Computed values

PBE0 run on monoclinic hafnium dioxide (No. 14), magnesium-sulfur pair (Mg_Hf–S_O) (remark: Mg_Hf–S_O(+6) may not be converged; Mg_Hf–S_O(+4) may not be converged) finished: transition level (+4/+6) above E_v = 1.07 eV
r2SCAN with HSE06 band edges run on PtS (P42/m), interstitial Li, in the growth that favours it most finished: formation energy with the Fermi level at midgap = 0.80 eV
hybrid DFT (HSE06) run on BaMgBiF (No. 129), carbon-for-bismuth substitution finished: acceptor level (-1/0) above E_v = 0.71 eV, acceptor level (-1/0) below E_c = 0.79 eV
r2SCAN with HSE06 band edges run on CsCdP3O9 (Pnma), interstitial Cd (remark: further charges may be stable) finished: double donor level (+1/+2) above E_v = 2.81 eV, double donor level (+1/+2) below E_c = 3.61 eV, donor level (0/+1) above E_v = 3.40 eV, donor level (0/+1) below E_c = 3.02 eV
r2SCAN+rVV10 with HSE06 band edges run on SrCa2Te3 (Immm), La on Sr's site (remark: further charges may be stable) finished: unpaired-spin count for q = +1 = 0.00, unpaired-spin count for q = 0 = 1
r2SCAN with HSE06 band edges run on DyMoO₄Cl (No. 12), nitrogen-for-oxygen substitution, crystallographic position 8j, x/a = 0.2, y/b = 0.31, z/c = 0.15 finished: zero-phonon line energy E_ZPL for capture of an electron by the defect with charge 0 = 2.26 eV, relaxation energy E_rel (electron capture, initial charge 0) = 0.80 eV, mean phonon energy of the q → q − 1 electron-capture transition with q = 0 = 70 meV, S (Huang–Rhys, lower bound) for e⁻ capture at q = 0 = 11.4, classical energy barrier to non-radiative electron capture by the defect in charge state 0 = 0.67 eV, peak emission energy E_em for electron capture at charge 0 (if radiative) = 1.46 eV
DFT (r2SCAN) run on MnNb₃O₆ (No. 12), (101̄) surface, terminated by 4 O over half a layer of Mn and Nb finished: workfunction = 3.78 eV
hybrid DFT (HSE06) run on GeSiS₄ (No. 82), (110) surface, terminated by S over SiS₂, from the bulk band edges finished: valence band maximum below the vacuum level = 7.57 eV